DFT results

- Tl3PmCl6 (space group #14): r2SCAN+rVV10 bulk modulus 19 GPa